Calculated properties

According to RPBE ΔSCF on r²SCAN+rVV10 geometries, a C atom (in C3H8N; bonded to 2 H, N and C) of reacted Zr(NEtMe)4 (split into C9H24N3Zr (on Mo and O) and C3H8N (on Mo)) on p(2×1)-O/Mo(110) (0.5 ML, threefold hollow) (adsorbed at a surface density of 0.55 × 10¹⁴ per cm²) (remark: not checked against measurements; other products may be lower) has a core-level C 1s binding-energy shift (relative to C bonded to 2 H, N and C in gaseous Zr(NEtMe)4, after adding the adsorbate-free surface's work function) of -0.60 eV. At the r²SCAN ΔSCF on r²SCAN+rVV10 geometries level, a C atom (bonded to 3 H and Si; one of 2 alike) of intact adsorbed SiMe2(NMe2)2 on bare (100)-oriented copper surface (adsorbed at a surface density of 0.99 × 10¹⁴ per cm²) (remark: not checked against measurements; the hole is probably overscreened in this small cell) shows a work-function-corrected C 1s BE shift (adsorbate-free surface Φ added) relative to C bonded to 3 H and Si in gas-phase Me2Si(NMe2)2 of -0.12 eV and a final-state (screening) part of the C 1s shift (relative to C bonded to 3 H and Si in gaseous SiMe2(NMe2)2, after adding the adsorbate-free surface's work function) of -1.92 eV. According to PBEsol ΔSCF on r²SCAN+rVV10 geometries, a C atom (in a molecule with no bond to the surface; bonded to H and 2 C; one of 3 alike) of intact adsorbed pyridine on silylated SiO₂ (α-cristobalite, (101) face) with 2.4 –OSi(CH₃)₃ and 2.4 residual OH per nm² (adsorbed at a surface density of 0.61 × 10¹⁴ per cm²) (remark: not checked against measurements; one of several forms of this termination) has a core-level C 1s binding-energy shift relative to C bonded to H and 2 C in gaseous pyridine, a mean over 3 such atoms of -0.37 eV. According to PBEsol ΔSCF on r²SCAN+rVV10 geometries, a C atom (bonded to 3 H and C; one of 3 alike) of intact adsorbed Ta(NtBu)(NMe2)3 on hydroxyl-terminated α-Al₂O₃(0001) at a bridging OH coverage of 15.3 nm⁻² (adsorbed at a surface density of 0.73 × 10¹⁴ per cm²) (remark: not checked against measurements) has a core-level C 1s binding-energy shift (relative to C bonded to 3 H and C in gaseous Ta(NtBu)(NMe2)3) of -0.96 eV. At the PBEsol ΔSCF on r²SCAN+rVV10 geometries level, a C atom (in C2H5; bonded to 2 H and C, and to In of the surface) of the adsorbed product of the step ZnEt2 → ZnEt* + Et* on pristine InP (110) facet (adsorbed at a surface density of 0.68 × 10¹⁴ per cm²) (remark: not checked against measurements; the product may have lower forms) shows a carbon 1s binding-energy shift relative to gas-phase Zn(C2H5)2 C bonded to 3 H and C of -2.18 eV. According to PBEsol ΔSCF on r²SCAN+rVV10 geometries, a C atom (bonded to H, 2 C and Mg; one of 2 alike) of intact adsorbed MgCp2 on bare (110)-oriented tungsten surface (adsorbed at a surface density of 0.88 × 10¹⁴ per cm²) (remark: not checked against measurements; partly dissociated, with a bond stretched by over 18%) has a core-level C 1s binding-energy shift (relative to C bonded to H, 2 C and Mg in gaseous MgCp2, after adding the adsorbate-free surface's work function) of -0.78 eV. At the r²SCAN ΔSCF on r²SCAN+rVV10 geometries level, a C atom (in C13H17Hf; bonded to H, 2 C and Hf; one of 8 alike) of the adsorbed product of the step O-H* + Hf(MeCp)2Me(OMe) → O-Hf(MeCp)2Me* + MeOH on hydroxylated monoclinic HfO2(-111), with 2.3 terminal OH and 2.3 bridging OH per nm² (coverage 0.76 per nm²) (remark: not checked against measurements; the product may have lower forms) shows a core-level C 1s binding-energy shift (relative to C bonded to H, 2 C and Hf in gaseous Hf(MeCp)2Me(OMe), a mean over 4 such atoms) of -0.25 eV, an initial-state part of the C 1s shift (relative to C bonded to H, 2 C and Hf in gaseous Hf(MeCp)2Me(OMe), a mean over 4 such atoms) of 0.59 eV and a final-state (screening) part of the C 1s shift (relative to C bonded to H, 2 C and Hf in gaseous Hf(MeCp)2Me(OMe), a mean over 4 such atoms) of -0.84 eV. According to r²SCAN ΔSCF on r²SCAN+rVV10 geometries, a C atom (bonded to 3 H and C) of intact adsorbed BuSH on bare (0001)-oriented cobalt surface (adsorbed at a surface density of 1.19 × 10¹⁴ per cm²) (remark: not checked against measurements; at best metastable, as a reacted form is lower; the hole is probably overscreened in this small cell) has a core-level C 1s binding-energy shift (relative to C bonded to 3 H and C in gaseous BuSH, after adding the adsorbate-free surface's work function) of -0.65 eV and a final-state (screening) part of the C 1s shift (relative to C bonded to 3 H and C in gaseous BuSH, after adding the adsorbate-free surface's work function) of -1.60 eV. According to r²SCAN ΔSCF on r²SCAN+rVV10 geometries, a C atom (bonded to 3 H and B, and to Ni of the surface) of intact adsorbed BMe3 on bare, unpassivated NiSi(010) (space group No. 62, Pnma setting, b shortest) (adsorbed at a surface density of 0.89 × 10¹⁴ per cm²) (remark: not checked against measurements; the thin slab distorts; the surface is metastable, as it has a lower form) has a core-level C 1s binding-energy shift (relative to C bonded to 3 H and B in gaseous BMe3, after adding the adsorbate-free surface's work function) of -1.10 eV, an initial-state part of the C 1s shift (relative to C bonded to 3 H and B in gaseous BMe3, after adding the adsorbate-free surface's work function) of 1.68 eV and a final-state (screening) part of the C 1s shift (relative to C bonded to 3 H and B in gaseous BMe3, after adding the adsorbate-free surface's work function) of -2.78 eV. According to PBEsol ΔSCF on r²SCAN+rVV10 geometries, a C atom (in C4F3; bonded to F and C, and to Al of the surface) of reacted hexafluorobutadiene (split into 3 × F (on Al) and C4F3 (on Al and N)) on pristine AlN (10-10) facet (adsorbed at a surface density of 1.08 × 10¹⁴ per cm²) (remark: not checked against measurements; other products may be lower) has a C 1s BE shift (reference: C attached to C and 2 F in C₄F₆ vapor) of -5.56 eV. At the RPBE ΔSCF on r²SCAN+rVV10 geometries level, a C atom (bonded to 3 H and C; one of 6 alike) of intact adsorbed 2,2,6,6-tetramethyl-3,5-heptanedione (enol) on bare (0001)-oriented ruthenium surface (adsorbed at a surface density of 0.63 × 10¹⁴ per cm²) (remark: not checked against measurements) shows a core-level C 1s binding-energy shift (relative to C bonded to 3 H and C in gaseous Hthd, a mean over 6 such atoms, after adding the adsorbate-free surface's work function) of -1.44 eV. At the CCSD(T) with a fixed core hole on r²SCAN+rVV10 geometries level, a C atom (bonded to N) of gaseous methyl isocyanide (CNMe) (single molecule in vacuum) shows a C 1s CLS relative to C coordinated to 4 H in an isolated CH₄ molecule of 1.56 eV.